Q: What does harmonic transition-state theory on RPBE//rev-vdW-DF2 give for the dissociation of adsorbed Si2H6 into adsorbed SiH3SiH2 and H on CO-precovered Ni/Si-terminated NiSi(111) (8.6 CO/nm²) (1.16 nm² cell) (remark: the surface itself rearranges; the layer rearranges into a higher form than its reference, and a lower one may exist; the reactant is unbound in this method, so this means little)?
A: The log10 of the forward rate coefficient in s⁻¹ at 200 °C is -4.1, the log10 of the forward rate coefficient in s⁻¹ at 300 °C is -1.3 and the log10 of the forward rate coefficient in s⁻¹ at 400 °C is 0.6.

Task: estimate the harmonic transition-state theory on r2SCAN+rVV10//rev-vdW-DF2 result for the reaction CHF2* → CF2* + H* on Rh(100) (remark: the same calculation in rev-vdW-DF2 missed its lab check on barriers).
Answer: log10 of the forward rate coefficient in s⁻¹ at 200 °C 11.6, log10 of the forward rate coefficient in s⁻¹ at 300 °C 11.7, log10 of the forward rate coefficient in s⁻¹ at 400 °C 11.8 and log10(k_rev/s⁻¹) at 300 °C, per site at unit coverages 5.2